Within GGA-PBEsol, Ru–Si vacancy pair in Ru2Si (Pnma) (remark: not checked against measurements; its lowest form is 2 × Ru vacancy plus Ru on Si's site) is found to have an E_b for 2 × Ru vacancy and Ru on Si's site (isolated defects minus complex) of 0.61 eV.
Within HSE, Ti replacing Al neighboring C replacing N in AlN (aluminum nitride) (ground-state configuration in each charge state) (remark: not checked against measurements) is found to have a defect level E(+1/0) − E_v, hydrostatic strain with ΔV/V₀ = -1.5% of 0.668 eV, a defect level E(+1/0) − E_v, hydrostatic strain with ΔV/V₀ = +1.5% of 0.668 eV, a thermodynamic transition level ε(+1/0) relative to the valence band maximum under -2% biaxial strain in the (001) plane of 0.779 eV, a thermodynamic transition level ε(+1/0) relative to the valence band maximum under +2% biaxial strain in the (001) plane of 0.553 eV, a (+1/0) charge transition level above the VBM at -1% strain under uniaxial stress along [100], most favorable defect orientation of 0.692 eV and a (+1/0) charge transition level above the VBM at +1% strain under uniaxial stress along [100], most favorable defect orientation of 0.645 eV.
the gas-phase dissociative ionization e⁻ + Ti(vinyl)Cl3 → Ti(vinyl)Cl2⁺ + Cl + 2 e⁻ was studied in PBE0-D3(BJ)//ωB97X-D3(BJ) (remark: not checked against measurements), where its thermochemical threshold E_th(0 K) equals 11.83 eV.
the reaction SiI4* → SiI3* + I* on Si-terminated ZrSi2(021) (axes c < a < b) was studied in harmonic transition-state theory on rev-vdW-DF2 (remark: this method missed its lab check on barriers; the barrier may be far too high, as the path may not begin at the reactant's lowest pose; it probably has a faster way to split; no saddle, as the path falls straight to the products), where its log10 of the forward rate constant in s⁻¹ at 200 °C equals 5.8, its log10 of the forward rate constant in s⁻¹ at 300 °C equals 7.0, its log10 of the forward rate constant in s⁻¹ at 400 °C equals 7.9, its log10 of the reverse reaction rate per site in s⁻¹ at unit coverages and 300 °C equals -3.2 and its log10 of the reactive sticking coefficient at 300 °C equals 0.0.
a free pair of neutral neon and iron atoms (lowest state found, classical two-body scattering using the repulsive portion of V(R), COM collision energy) was studied in scalar-relativistic PBE0 (remark: not checked against measurements), where its transport cross-section σ_tr at E = 100 eV equals 2.53 Å², its transport cross-section σ_tr at E = 300 eV equals 1.38 Å², its transport cross-section σ_tr at E = 1000 eV equals 0.660 Å² and its transport cross-section σ_tr at E = 3000 eV equals 0.302 Å².
Within rev-vdW-DF2, NO adsorbed on Cu(111) (remark: this method missed its lab check) is found to have a surface binding energy of the adsorbate, E_b (negative if bound) of -1.25 eV and a ΔE_f (vs. NH3(g), H2O(g), H2(g)) of 2.97 eV.
Within LC-ωPBE-D3(BJ)/SMD//B3LYP-D4, aqueous Si-O scission with HF2⁻ as the etching species (SiF3-OSi(OSiH3)3 cluster for SiO2) (with 3 extra explicit water molecules and 1 M etchant, via an associative route) (remark: this method missed its lab check; the change with temperature is unreliable; rough, as its top isn't a saddle) is found to have a log10(k_Eyring/s⁻¹) per bond at 80 °C with 1 mol/L etchant of 6.9.
Within PBE0-D3(BJ) on r²SCAN+rVV10 geometries, one Kr atom in a-SiOCN containing 11 at.% H (Si40O40N18C10H14 cell) (migration bottleneck in a single cell, within a ring of 9 Si, 2 C, 4 N and 3 O, nearest atom of the unperturbed glass 1.82 Å from the center, Kr–H the shortest contact at 2.44 Å) (remark: not checked against measurements; the glass is a bond-switching model) is found to have an activation energy for permeation, from the gas phase to the top of the easiest path through the glass of 1.59 eV and a migration barrier from the lowest-energy site to the highest saddle point on the most favorable path through the glass of 1.95 eV.